{"formula": "Hf₂TiRh", "sg": "P4/mmm", "xc": "r2SCAN meta-GGA", "electronic DOS in a window of about ±0.2 eV centered on the Fermi energy [states/eV per atom]": 1.179, "Fermi velocity averaged over the Fermi surface [10⁵ m/s]": 2.743}
{"formula": "ZrRuAg₂", "sg": "P4/mmm", "xc": "r2SCAN+SOC", "electronic DOS in a window of about ±0.2 eV centered on the Fermi energy [states/eV per atom]": 0.141}
{"formula": "ordered Ge₀.₃₇₅Sn₀.₆₂₅", "sg": "R3m", "xc": "HSE06 hybrid DFT", "electronic DOS in a window of about ±0.2 eV centered on the Fermi energy [states/eV per atom]": 0.070}
{"formula": "TiMo₆Ga", "sg": "Amm2", "xc": "HSE06 hybrid DFT", "remark": "doubtful: the average over energy may be far from the value at the Fermi level itself, and can even change the other way", "electronic DOS in a window of about ±0.2 eV centered on the Fermi energy [states/eV per atom]": 0.648}
{"formula": "DyNi₄Sn", "sg": "Cmmm", "xc": "DFT (PBEsol)", "electronic DOS in a window of about ±0.2 eV centered on the Fermi energy [states/eV per atom]": 1.908, "spin polarisation in the vicinity of the Fermi level [%]": -60.61, "largest atomic spin magnetic moment [Bohr magnetons]": 4.732}
{"formula": "ScInN", "sg": "R-3m", "xc": "DFT (PBEsol)", "electronic DOS in a window of about ±0.2 eV centered on the Fermi energy [states/eV per atom]": 0.294, "G_Hill [GPa]": 12.68, "Young's modulus E in the Hill approximation [GPa]": 35.42, "elastic constant C11 [GPa]": 135.4, "elastic constant C12 [GPa]": 113.1, "elastic constant C13 [GPa]": 22.73}
{"formula": "marcasite-type ruthenium dinitride", "case": "+3% uniaxial deformation along [001]", "xc": "r2SCAN meta-GGA", "remark": "doubtful: the average over energy may be far from the value at the Fermi level itself, and can even change the other way", "electronic DOS in a window of about ±0.2 eV centered on the Fermi energy [states/eV per atom]": 0.377}
{"formula": "CaPd₂Au₄", "sg": "I4/mmm", "xc": "HSE06 hybrid DFT", "electronic DOS in a window of about ±0.2 eV centered on the Fermi energy [states/eV per atom]": 0.252}
{"formula": "CaAgCuSi₂", "sg": "I-4m2", "case": "under 1.5 GPa pressure", "xc": "r2SCAN-L", "electronic DOS in a window of about ±0.2 eV centered on the Fermi energy [states/eV per atom]": 0.281}
{"formula": "Si₅CGe₄", "sg": "I-4m2", "case": "under 6 GPa pressure", "xc": "r2SCAN+SOC", "electronic DOS in a window of about ±0.2 eV centered on the Fermi energy [states/eV per atom]": 0.034}
{"formula": "nickel monosilicide", "sg": "P2₁3", "case": "same cell size and shape as NiGe", "xc": "r2SCAN meta-GGA", "remark": "doubtful: the average over energy may be far from the value at the Fermi level itself, and can even change the other way", "electronic DOS in a window of about ±0.2 eV centered on the Fermi energy [states/eV per atom]": 0.368}
{"formula": "Au₂Nb₃", "sg": "I4/mmm", "case": "under 3 GPa pressure", "xc": "rVV10", "electronic DOS in a window of about ±0.2 eV centered on the Fermi energy [states/eV per atom]": 0.968}
{"formula": "La₂CuAu", "sg": "R-3m", "case": "same cell size and shape as La₂PtAu", "xc": "r2SCAN+SOC", "electronic DOS in a window of about ±0.2 eV centered on the Fermi energy [states/eV per atom]": 1.539, "Fermi velocity averaged over the Fermi surface [10⁵ m/s]": 1.803}
{"formula": "HfZr₂N", "sg": "C2", "case": "-1% uniaxial deformation along [100]", "xc": "r2SCAN meta-GGA", "electronic DOS in a window of about ±0.2 eV centered on the Fermi energy [states/eV per atom]": 0.442, "E_strain [meV atom⁻¹]": 0.980, "uniaxial tensile stress (negative in compression) [GPa]": -1.758}
{"formula": "Hf2Ti2CN3", "sg": "P-3m1", "xc": "HSE03", "electronic DOS in a window of about ±0.2 eV centered on the Fermi energy [states/eV per atom]": 0.244}
{"formula": "GeSbTe₃", "sg": "R3m", "xc": "r2SCAN meta-GGA", "electronic DOS in a window of about ±0.2 eV centered on the Fermi energy [states/eV per atom]": 0.465}
{"formula": "Ti₂VMoN₂", "sg": "Imm2", "case": "-2% uniaxial deformation along [001]", "xc": "HSE06 hybrid DFT", "electronic DOS in a window of about ±0.2 eV centered on the Fermi energy [states/eV per atom]": 0.415, "E_strain [meV atom⁻¹]": 2.885, "uniaxial tensile stress (negative in compression) [GPa]": -4.142}
{"formula": "Ca3Ag2Ge", "sg": "P4/mmm", "xc": "rMS-RPBEl", "electronic DOS in a window of about ±0.2 eV centered on the Fermi energy [states/eV per atom]": 0.491}
{"formula": "BaPtInSn₂", "sg": "Imm2", "case": "(001) biaxial strain, ε = -0.8%", "xc": "rev-vdW-DF2", "electronic DOS in a window of about ±0.2 eV centered on the Fermi energy [states/eV per atom]": 0.420, "E_strain [meV atom⁻¹]": 0.835, "average in-plane stress (σxx + σyy)/2 (tensile > 0) [GPa]": -0.623}
{"formula": "ordered TiCuSiAs₀.₅P₀.₅", "sg": "P4mm", "xc": "DFT (PBEsol)", "electronic DOS in a window of about ±0.2 eV centered on the Fermi energy [states/eV per atom]": 0.290, "G_Hill [GPa]": 87.14, "Young's modulus E in the Hill approximation [GPa]": 217.5, "elastic constant C11 [GPa]": 270.2, "elastic constant C12 [GPa]": 109.2, "elastic constant C13 [GPa]": 92.28}
{"formula": "BaCdSn", "sg": "P6₃mc", "xc": "WC", "electronic DOS in a window of about ±0.2 eV centered on the Fermi energy [states/eV per atom]": 0.079, "G_Hill [GPa]": 24.76, "Young's modulus E in the Hill approximation [GPa]": 61.45, "elastic constant C11 [GPa]": 88.10, "elastic constant C12 [GPa]": 34.87, "elastic constant C13 [GPa]": 30.14}
{"formula": "IrAuIn₂", "sg": "Pmmm", "xc": "r2SCAN meta-GGA", "electronic DOS in a window of about ±0.2 eV centered on the Fermi energy [states/eV per atom]": 0.361, "Fermi velocity averaged over the Fermi surface [10⁵ m/s]": 8.069, "directionally averaged bare plasma frequency [eV]": 6.382, "directionally averaged resistivity–mean free path product [10⁻¹⁶ Ω m²]": 11.45}
{"formula": "Ti₃Te", "sg": "Pm-3n", "xc": "r2SCAN+rVV10", "electronic DOS in a window of about ±0.2 eV centered on the Fermi energy [states/eV per atom]": 1.437}
{"formula": "CaHfNbIr₂", "sg": "I-4m2", "xc": "HSE06 hybrid DFT", "electronic DOS in a window of about ±0.2 eV centered on the Fermi energy [states/eV per atom]": 0.495}